crystal & symmetry & case & theory & remark & result \\
\hline
TaFeSr2O6 & #225 & - & PBEsol+DMFT & not the ground state & maximum dynamically screened moment of a d shell in the paramagnetic state 4.680 μ_B; maximum instantaneous local moment of a d shell 4.709 μ_B \\
Sb2SSe2 & #160 & sheet, 2L & r2SCAN+D3(BJ) & doubtful & VBM depth below vacuum 5.9 eV \\
CsSrBiBr6 & P312 & neutral Br vacancy, 27-atom cell & DD-r2SCANH & doubtful & calculated largest E_g near the Fermi energy 3.608 eV \\
RuIr2Co2 & R-3m & (0001) surface, 10.5 Å film & BEEF-vdW & - & D(E) averaged from about 0.2 eV below to about 0.2 eV above E_F 1.535 states/eV per atom; spin polarization near the Fermi level -16.61 %; largest single-site spin moment (m_max) 1.657 μ_B \\
AlFeCrW & #216 & (110) face, d_slab = 6.2 Å & PBEsol+DMFT & - & maximum dynamically screened moment of a d shell in the paramagnetic state 2.971 μ_B; maximum instantaneous local moment of a d shell 3.346 μ_B \\
Al2CuMo5 & #115 & neutral Cu_Al center, 32-atom supercell, referenced to the pure elements & N12 & doubtful: it includes the strain energy of another functional's geometry & ΔE_f 1.4 eV \\
scheelite-type TcCsO4 & - & - & r²SCAN & - & E_f -1.9 eV/atom \\
Co3Fe6Y2Lu & #166 & - & r²SCAN & - & average volume per atom 15 Å³ per atom \\
NbCoGe & F-43m & (110) surface, 10.0 Å film & r²SCAN & - & average nearest-neighbor distance ⟨d_NN⟩ 2.380 Å; film thickness (nucleus to nucleus) 8.064 Å; shortest nearest-neighbor distance 2.329 Å \\
ZnZrSc4 & #123 & - & HSE06 & - & D(E) averaged from about 0.4 eV below to about 0.4 eV above E_F 0.822 states/eV per atom \\
Al2Si2S5O & #8 & - & r²SCAN & - & isotropic aggregate V_S 4.382 km s⁻¹; elastic Debye temperature θ_D 556.8 K \\
Al6Ga2Co & #189 & - & GGA-PBEsol & - & E_f -0.2 eV/atom \\
Ga2Al2InIrNd & #115 & - & SevenNet-l3i5 (machine-learned potential) & - & mixing energy relative to NdIrInGa4 and NdIrInAl4 in the P4/mmm structure 1.360 meV atom⁻¹ \\
ordered InTe0.25Se0.375S0.375 & - & neutral In_Se center (site 2 of 3) in a sheet, supercell of 32 atoms & vdW-DF2 & doubtful & net μ_spin per cell 0.280 μ_B; largest single-site spin moment (m_max) 0.043 μ_B \\
Li10C19PO20 & #8 & - & rMS-RPBEl & - & largest single-site spin moment (m_max) 0.199 μ_B \\
Rh3Ti & #221 & Ga_Ti center, 1 in every 8 substituted & GGA-PBEsol & - & D(E) averaged from about 0.4 eV below to about 0.4 eV above E_F 0.880 states/eV per atom \\